Task: estimate the DFT (LDA) result for CuZr [Cm] (remark: doubtful: it includes the strain energy of another functional's geometry).
Answer: enthalpy of formation -0.1 eV per atom

Task: estimate the WC result for SrCaHfTiO6 [F-43m, no. 216] (remark: doubtful: it includes the strain energy of another functional's geometry).
Answer: enthalpy of formation -3.4 eV per atom

Task: estimate the DFT-PBE result for the tin titanium tungsten telluride SnTiWTe6 [Cm, no. 8].
Answer: enthalpy of formation -0.2 eV per atom

Q: What does DFT-r2SCAN give for Pd4GeSi [Pmmn] (remark: doubtful: it includes the strain energy of another functional's geometry)?
A: The enthalpy of formation is -0.4 eV per atom.

Task: estimate the DFT-PBEsol result for Ta2Nb2CN3 [Cm, no. 8].
Answer: enthalpy of formation -0.7 eV per atom

Task: estimate the PET-OMat-S (machine-learned potential) result for Ga6BAs3Sb4 [R3m, no. 160].
Answer: enthalpy of formation -0.1 eV per atom

Q: What does DFT-r2SCAN give for InGa2AlSb4 [Pmm2]?
A: The enthalpy of formation is -0.2 eV per atom.

Q: What does DFT-PBEsol give for InBSb2 [P3m1]?
A: The enthalpy of formation is 0.5 eV per atom.

Q: What does DFT-PBEsol give for the lithium barium nitride Li4BaN2 [I41/amd, no. 141]?
A: The enthalpy of formation is -0.5 eV per atom.

Q: What does optB88-vdW give for the barium strontium zirconium sulfide BaSrZr2S6 [P-6m2, no. 187]?
A: The enthalpy of formation is -2.1 eV per atom.

Q: What does DFT (LDA) give for the scandium indium nitride Sc5In2N7 [I4/mmm, no. 139] (remark: doubtful: it includes the strain energy of another functional's geometry)?
A: The enthalpy of formation is -1.7 eV per atom.

Task: estimate the DFT-PBEsol result for PrLiOS [P4/nmm].
Answer: enthalpy of formation -2.4 eV per atom